Calculated properties

formula	space group	case	functional	remark	result
hexagonal GeSb4Te7	P-3m1, trigonal	-1% strain applied along the [0001] axis	DFT (LDA)	doubtful: the gap is so narrow that the bands may be crossed or inverted	calculated E_g (direct) 0.059 eV
CsRbFCl	P4mm, tetragonal	+1% strain applied along the [110] axis	HSE06@PBE	-	calculated bandgap 6.21 eV
PtP2	C2/c	-	DFT-PBE	-	formation energy from the elements -0.59 eV per atom
Zn2SSe	P-4m2	+1.2% uniaxial strain along [001]	DFT-PBE	-	unit-cell parameter a 3.938 Å; length of lattice vector c 5.655 Å; crystal density 4.578 g/cc; mean nearest-neighbour (NN) spacing 2.403 Å; minimum first-shell distance around Se 2.467 Å; distance from selenium to the furthest atom in its first coordination sphere 2.467 Å